* Hf$_3$O$_4$F$_4$ in Cmmm: an optimally tuned hybrid (PBE-based) tuned share of exact exchange at short range 29.6 %, spread of the Wannier function that it's tuned on 1.07 Å²
* CdSiP2 in I-42d: an optimally tuned hybrid (PBE-based) tuned share of exact exchange at short range 22.7 %, spread of the Wannier function that it's tuned on 3.11 Å²
* LuI2Br in C2/m: an optimally tuned hybrid (PBE-based) tuned share of exact exchange at short range 45.0 %, spread of the Wannier function that it's tuned on 2.42 Å²
* LiSrGaN$_2$ in P2$_1$/c: an optimally tuned hybrid (PBE-based) tuned share of exact exchange at short range 17.9 %, spread of the Wannier function that it's tuned on 1.95 Å²
* LiScIn$_2$F$_6$ in Fm$\bar{3}$m: an optimally tuned hybrid (PBE-based) tuned share of exact exchange at short range 58.6 %, spread of the Wannier function that it's tuned on 1.98 Å²
* rocksalt strontium telluride in Fm$\bar{3}$m: an optimally tuned hybrid (PBE-based) tuned share of exact exchange at short range 41.5 %, spread of the Wannier function that it's tuned on 3.10 Å²
* KCuSe in P6$_3$/mmc: an optimally tuned hybrid (PBE-based) tuned share of exact exchange at short range 38.5 %, spread of the Wannier function that it's tuned on 2.48 Å²
* CsAsSe2 in Cm: an optimally tuned hybrid (PBE-based) tuned share of exact exchange at short range 35.3 %, spread of the Wannier function that it's tuned on 4.91 Å²
* strontium hafnium sulfide (SrHfS$_3$) in Pnma: an optimally tuned hybrid (PBE-based) tuned share of exact exchange at short range 32.7 %, spread of the Wannier function that it's tuned on 2.36 Å²
* CdZnGe$_2$O$_6$ in R3: an optimally tuned hybrid (PBE-based) tuned share of exact exchange at short range 24.8 %, spread of the Wannier function that it's tuned on 0.92 Å²
* MgZnSi$_2$O$_6$ in C2/c: an optimally tuned hybrid (PBE-based) tuned share of exact exchange at short range 35.2 %, spread of the Wannier function that it's tuned on 0.82 Å²
* monoclinic copper germanium sulfide in Cc: an optimally tuned hybrid (PBE-based) tuned share of exact exchange at short range 24.8 %, spread of the Wannier function that it's tuned on 3.22 Å²
* Li2MgSnS4 in I-4: an optimally tuned hybrid (PBE-based) tuned share of exact exchange at short range 34.7 %, spread of the Wannier function that it's tuned on 1.88 Å²
* zinc silicon phosphide (ZnSiP$_2$) in Pna2$_1$: an optimally tuned hybrid (PBE-based) tuned share of exact exchange at short range 24.9 %, spread of the Wannier function that it's tuned on 2.97 Å²
* cubic double perovskite Sr2CdWO6 in Fm-3m: an optimally tuned hybrid (PBE-based) tuned share of exact exchange at short range 22.7 %, spread of the Wannier function that it's tuned on 1.18 Å²
* Al2TeS4 in I4/m: an optimally tuned hybrid (PBE-based) tuned share of exact exchange at short range 31.4 %, spread of the Wannier function that it's tuned on 2.57 Å²
* lithium tellurite (Li$_2$TeO$_3$) in C2/c: an optimally tuned hybrid (PBE-based) tuned share of exact exchange at short range 28.6 %, spread of the Wannier function that it's tuned on 0.98 Å²
* Be$_2$PdS$_3$ in P4$_2$/mmc: an optimally tuned hybrid (PBE-based) tuned share of exact exchange at short range 22.7 %, spread of the Wannier function that it's tuned on 1.06 Å²
* AlGeSe in R-3m: an optimally tuned hybrid (PBE-based) tuned share of exact exchange at short range 35.4 %, spread of the Wannier function that it's tuned on 2.37 Å²
* HgZnS2 in Pmc21: an optimally tuned hybrid (PBE-based) tuned share of exact exchange at short range 25.6 %, spread of the Wannier function that it's tuned on 2.35 Å²
* defect chalcopyrite HgAl$_2$S$_4$: an optimally tuned hybrid (PBE-based) tuned share of exact exchange at short range 33.1 %, spread of the Wannier function that it's tuned on 1.90 Å²
* thallium tetrachlorogallate (TlGaCl$_4$) in I4$_1$/a: an optimally tuned hybrid (PBE-based) tuned share of exact exchange at short range 44.5 %, spread of the Wannier function that it's tuned on 1.34 Å²
* HBTeO$_4$ in P1: an optimally tuned hybrid (PBE-based) tuned share of exact exchange at short range 28.6 %, spread of the Wannier function that it's tuned on 0.87 Å²
* CaGaSiN$_3$ in Cc: an optimally tuned hybrid (PBE-based) tuned share of exact exchange at short range 24.2 %, spread of the Wannier function that it's tuned on 1.53 Å²
* Na3TcO2N2 in Fmm2: an optimally tuned hybrid (PBE-based) tuned share of exact exchange at short range 25.1 %, spread of the Wannier function that it's tuned on 3.67 Å²
* Cs$_2$TlSb$_3$O$_6$ in C2: an optimally tuned hybrid (PBE-based) tuned share of exact exchange at short range 21.4 %, spread of the Wannier function that it's tuned on 1.66 Å²
* RbIF$_2$ in C2/m: an optimally tuned hybrid (PBE-based) tuned share of exact exchange at short range 55.2 %, spread of the Wannier function that it's tuned on 2.83 Å²
* LiWO$_3$(OH) in P$\bar{1}$: an optimally tuned hybrid (PBE-based) tuned share of exact exchange at short range 24.7 %, spread of the Wannier function that it's tuned on 1.09 Å²
* TlBa$_2$BiS$_4$ in Cm: an optimally tuned hybrid (PBE-based) tuned share of exact exchange at short range 30.0 %, spread of the Wannier function that it's tuned on 4.21 Å²
* IrSi$_3$P$_3$ in Cm: an optimally tuned hybrid (PBE-based) tuned share of exact exchange at short range 17.0 %, spread of the Wannier function that it's tuned on 3.59 Å²
* K$_2$BeZnAs$_2$ in Pmmn: an optimally tuned hybrid (PBE-based) tuned share of exact exchange at short range 30.4 %, spread of the Wannier function that it's tuned on 3.63 Å²
* β-PbO in Pbcm: an optimally tuned hybrid (PBE-based) tuned share of exact exchange at short range 16.3 %, spread of the Wannier function that it's tuned on 1.67 Å²